DFT results

## gaseous Mo(NtBu)Cl⁻, triplet, anion of: (tert-butylimido)chloromolybdenum
ωB97X-D3(BJ) results
Hirshfeld charge on the Mo atom: -0.06 e
Hirshfeld charge on the tert-butylimido ligand: -0.49 e
Hirshfeld charge on the Cl atom: -0.45 e
Hirshfeld spin population on the Mo atom: 2.13
Hirshfeld spin population on the tert-butylimido ligand: -0.14
Hirshfeld spin population on the Cl atom: 0.01

## SiO/PtSi(011), Si-terminated, axes b < a < c
RPBE//rev-vdW-DF2 results
remark: the same calculation in rev-vdW-DF2 missed its lab check
adsorption energy (negative if bound): -2.00 eV
formation energy (against H2O(g), SiH4(g) and H2(g)): -0.64 eV

## gas-phase oxidative-addition pathway from IrCl₃ + SiH₄ to IrH(SiH₃)Cl₃
ωB97M-V//ωB97X-D3(BJ) results
remark: this method missed its lab check on transition metals' reaction enthalpies; a ground state's spin is unsure; a species has a lower, rearranged form; strong spin-orbit coupling is left out
reaction enthalpy at 298 K: -113.7 kJ/mol
Gibbs energy of reaction at 100 °C and 1 bar: -58.0 kJ/mol
Gibbs energy of reaction at 200 °C and 1 bar: -43.0 kJ/mol
Gibbs energy of reaction at 300 °C and 1 bar: -28.3 kJ/mol
Gibbs energy of reaction at 400 °C and 1 bar: -13.7 kJ/mol

## buckled-dimer p(2×2) phase of the clean (100) face of silicon, (tert-butyl)phosphine adsorbed, cell footprint 1.18 nm²
r2SCAN+rVV10 results
shortest distance from the molecule's P to the surface's Si: 2.29 Å